1. ordered Sn0.75Ge0.25O2 [#71], +1.5% biaxial strain in the (100) plane: r2SCAN lattice constant a 6.195 Å, lattice constant b 6.719 Å, lattice constant c 6.732 Å, density 6.598 g/cm³, mean distance to the nearest neighbour 1.978 Å, shortest distance from Ge to its first shell of neighbours 1.912 Å
2. ordered Mg0.875Zn0.125O [#10]: PBE hole mass (harmonic mean over directions) 2.507 m_e
3. Cd5S4Se [Imm2], +2.4% uniaxial strain along [001]: HSE06@PBE calculated smallest direct gap 1.728 eV
4. rutile GeO2 [#136], +2% uniaxial strain along [100]: HSE06+D3(BJ) calculated smallest direct gap 3.510 eV [expt.: unstrained GeO2 (rutile, P42/mnm): band gap = 4.68 eV]